r²SCAN predicts that MgCd4S2Se3 [R3m] (-1.5% uniaxial strain along [0001]) has an atomic volume of 27 A^3/atom.